When the reaction Ru(EtCp)(NC4H4) → C11H12NRu* + H* (by C-H scission; Ru(EtCp)(NC4H4) = (ethylcyclopentadienyl)(pyrrolyl)ruthenium) on clean (0001) facet of Ru (supercell area of 1.01 nm²) is calculated with r²SCAN+rVV10 (remark: not checked against measurements), the energy change of reaction from isolated reactants to adsorbed products is -4.10 eV.